When tetragonal Mn2Ir2Al (I4/mmm) (pair: Al Mn) is calculated with a learned potential, in random cells that it relaxed and DFT didn't, the MLFF-predicted energy of ordering for MLFF-relaxed structures not relaxed in DFT is 42 meV atom⁻¹.